Simulation summary

1. Ru(0001) (clean surface), reaction Ru(dmbd)(CO)3 → C9H9O3Ru* + H* (by C-H scission; Ru(dmbd)(CO)3 = tricarbonyl(2,3-dimethylbutadiene)ruthenium) at a full inhibitor layer of acetylacetone (enol) (bound by Hacac → C5H7O2* + ½ H2; 2.5 per nm²), lateral cell area: 1.57 nm²: r²SCAN+rVV10 (remark: not checked against measurements; a product has no bond to the surface, and might desorb) reaction energy (from the separated reactants to the adsorbed products) 0.42 eV
2. reaction Ti(cyclo[CCHCHCHCHCH])* → Ti* + cyclo[CCHCHCHCHCH]* on Si-terminated C49-TiSi2(021) (axes a < c < b): rev-vdW-DF2 (remark: this method puts whole depositions too far uphill) reaction energy (each species adsorbed separately) 0.94 eV
3. the reaction CH3C(CH)NCHCHNC(CH2)CH3* → CH3C(CH)NCHCHNC(CH)CH3* + H* on Al/Ni-terminated NiAl(110): RPBE//rev-vdW-DF2 (remark: not checked against measurements) reaction energy (each species adsorbed separately) -0.30 eV
4. HF* → F* + H* on C-precovered Mo(110) (11.6 C/nm²), simulation cell of 1.12 nm² in the surface plane: rev-vdW-DF2 (remark: not checked against measurements; the surface itself rearranges; the layer rearranges into a lower form than its reference; an adsorbed state may be short-lived; the layer has a lower arrangement that the search missed; the search may have missed a lower arrangement of the layer; may include a further rebuilding of the surface) reaction energy (each species adsorbed separately) -1.76 eV
5. dissociation of adsorbed Nb(CH3)3Cl2 into Nb(CH2)(CH3)2Cl2* and H* on Si-terminated NbSi2(10-12): r²SCAN+rVV10//rev-vdW-DF2 (remark: this method puts whole depositions too far uphill; a bond is so stretched that an adsorbate may be little more than its pieces) reaction energy (each species adsorbed separately) -0.95 eV
6. bare TiN(100), reaction MoO2Cl2 → MoO2Cl* + Cl* at a full inhibitor layer of benzenethiol (bound by PhSH → C6H5S* + ½ H2; 2.8 per nm²), 1.78 nm² cell: rev-vdW-DF2//r²SCAN+rVV10 (remark: not checked against measurements; the inhibitors move aside, over an unknown barrier) reaction energy (from the separated reactants to the adsorbed products) -2.22 eV
7. SiOC(CH3)(CHC(CH3)(O))* → acac* + Si* on the Ni(111) surface, acac: acetylacetonate: r²SCAN+rVV10//rev-vdW-DF2 (remark: not checked against measurements) reaction energy (each species adsorbed separately) 0.17 eV
8. otherwise H-passivated 4H-SiC(0001) surface with bilayer-high steps, reaction BH2* → BH* + H* (decomposition of an adsorbed fragment; the group's H moves to a surface C atom that is two bonds from its site) at two neighbouring atoms of a step's edge (C-BH2 and bare C), 2.62 nm² slab cell: rev-vdW-DF2//r²SCAN+rVV10 (remark: not checked against measurements; other bonds change too) reaction energy -0.67 eV
9. reaction Rh(hfac)(CO)2* → Rh(CF3C(O)CC(CF3)O)(CO)2* + H* on Rh(211), hfac: hexafluoroacetylacetonate: optB88-vdW//rev-vdW-DF2 (remark: this method puts whole depositions too far uphill) reaction energy (each species adsorbed separately) -0.08 eV
10. amorphous HfO2 with 6.7 OH/nm², reaction OH* + benzotriazole → C6H4N3* + H2O, lateral cell area: 1.19 nm²: r²SCAN+rVV10 (remark: not checked against measurements; one patch of a glass that a learned potential made; other bonds change too) reaction energy (from the separated reactants to the adsorbed products) -1.19 eV, reaction energy (from the separated reactants to the separated products) 0.71 eV, desorption energy of the gaseous product 1.91 eV
11. step in which adsorbed CH3CHC and adsorbed O react to give adsorbed CH2CHC and adsorbed OH on Co(0001): r²SCAN+rVV10//rev-vdW-DF2 (remark: not checked against measurements) reaction energy (each species adsorbed separately) -0.04 eV
12. fluorinated m-ZrO2(-111) with 18.0 F/nm², ligand transfer F* + SiHCl(CH3)2 → Cl* + SiHF(CH3)2, which hands Cl to a top Zr atom (originally bonded to 5 F and 3 O), lateral cell area of 1.33 nm²: rev-vdW-DF2//r²SCAN+rVV10 (remark: not checked against measurements; the ligand ends on another atom; the starting site has a lower form; the surface is metastable, as it has a lower form) reaction energy (from the separated reactants to the separated products) 0.04 eV
13. the reaction Si3H8* → SiH3SiH2SiH2* + H* on Ni/Si-terminated NiSi(111) precovered with 2.6 Si per nm², 1.16 nm² cell: rev-vdW-DF2 (remark: not checked against measurements) reaction energy (each species adsorbed separately) -0.79 eV
14. carbon-doped oxide (SiCOH) with one CH3 for every three Si (amorphous Si30C10O55H30 model), reaction Si-O + H2 → Si-H + H-O of one molecule with one Si-O bond, at one 1.63 Å bond in a bridge with Si–O–Si angle 145°, chosen for an energetically low product, nearest neighbours 3 O and 1 C for the attacked Si and 2 Si for the leaving O: rev-vdW-DF2 on r²SCAN+rVV10 geometries (remark: the same calculation in r2SCAN+rVV10 missed its lab check on reaction energies; the glass is a bond-switching model) reaction energy (from the free gas and the empty glass, negative if favourable) 0.64 eV
15. reaction SiN(CH3)2* → N(CH3)2* + Si* on Si-terminated IrSi(011) (axes b < a < c): RPBE//rev-vdW-DF2 (remark: not checked against measurements) reaction energy (each species adsorbed separately) -0.18 eV
16. α-cristobalite SiO2(101) with 4.9 Cl per nm², reaction HfCl4 → HfCl3* + Cl* (opening one of the surface's Si-O bonds), 1.63 nm² cell: ωB97M-V//r²SCAN+rVV10 (remark: not checked against measurements) reaction energy (from the separated reactants to the adsorbed products) 1.40 eV